antiperovskite TlCa3N; r²SCAN; shear modulus: 37.5 GPa; Young's modulus: 91 GPa
hexagonal YbC6 (P63/mmc); r²SCAN; shear modulus: 116 GPa; Young's modulus: 285 GPa
tetragonal Li2SiP2 (I-42d); r²SCAN; shear modulus: 26.2 GPa; Young's modulus: 66 GPa
monoclinic SiPN3 (Cc); PBE; shear modulus: 106.3 GPa; Young's modulus: 254 GPa
vacancy-ordered double perovskite cesium hexachloroplatinate; r²SCAN; shear modulus: 7 GPa; Young's modulus: 18 GPa
rhombohedral ZnPbF6 (R-3); r²SCAN+rVV10; shear modulus: 25 GPa; Young's modulus: 61 GPa
tetragonal GaZnRhNi (I-4m2); r²SCAN; shear modulus: 64 GPa; Young's modulus: 173 GPa
ZrIrP (Pnma); PBE; shear modulus: 104 GPa; Young's modulus: 269 GPa
orthorhombic Rh2CaO4 (Pnma); r²SCAN; shear modulus: 88 GPa; Young's modulus: 230 GPa
cubic perovskite cesium lead fluoride; r²SCAN; shear modulus: 18 GPa; Young's modulus: 48 GPa
tetragonal Zn3Be2Ni3 (P4/mmm); r²SCAN; shear modulus: 65 GPa; Young's modulus: 168 GPa
tetragonal Al2Au2La (P4/nmm); r²SCAN; shear modulus: 42 GPa; Young's modulus: 111 GPa
tetragonal Ru2MgNd3 (P4/mmm); PBE; shear modulus: 21 GPa; Young's modulus: 56 GPa
monoclinic Os2SbS3 (C2/m); r²SCAN; shear modulus: 102 GPa; Young's modulus: 251 GPa
Ni3Sn-type Rh3Mo; r²SCAN; shear modulus: 142 GPa; Young's modulus: 367 GPa
tetragonal Zn3Cd5Se4S4 (P-4); r²SCAN; shear modulus: 21 GPa; Young's modulus: 56 GPa